Crystal & Case & Functional & Remark & Initial-state O 1s core-level shift (CLS) from the mean O binding energy in the defect-free film [eV] & Initial-state chemical shift of the O 1s XPS binding energy from the same atom's defect-free value [eV] \\
\hline
amorphous oxide with a metal composition of In:Ga:Zn = 3:2:1 & O atom (bonded to 2 In, 1 Ga and 1 Zn; 3.54 Å from the defect) at an O vacancy holding two H (charge +2; as one H on metal and a hydroxyl; the missing O was bonded to 2 In and 2 Ga; nearest metals Ga at 1.7 Å, In at 2.3 Å, In at 2.4 Å, Ga at 2.6 Å and In at 3.5 Å) & r²SCAN & not checked against measurements; a learned potential made the glass; without the cell's charged background, about 0.2 eV higher per unit of positive charge; with the core hole its sign may differ & 0.33 & 0.21 \\
Ga-Zn-O in the amorphous phase (Ga:Zn at. ratio 2:1) & O atom (of a hydroxyl; neighbours Zn at 1.89 Å (which has 4 O), Zn at 1.89 Å (4 O); H at 0.992 Å; 0.99 Å from the defect) at interstitial H (charge +1; as a hydroxyl; nearest metals Zn at 2.3 Å, Ga at 2.4 Å, Zn at 2.5 Å, Ga at 2.7 Å and Ga at 3.2 Å) & r²SCAN & not checked against measurements; a learned potential made the glass; includes a lasting rearrangement of the glass; without the cell's charged background, about 0.2 eV higher per unit of positive charge; with the core hole its sign may differ & 0.14 & -0.23 \\